Computed values

We ran r2SCAN+rVV10 on polar orthorhombic (Pca21) HfO2 with Sc on 3.12% of the cation sites and P on 3.12% of the cation sites (stress-free, one quasi-random Hf30ScPO64 cell) and found that its mean Bader net atomic charge on scandium is 2.13 e, its mean Bader net atomic charge on hafnium is 2.73 e, its mean Bader net atomic charge on phosphorus is 3.83 e and its mean Bader net atomic charge on oxygen is -1.37 e.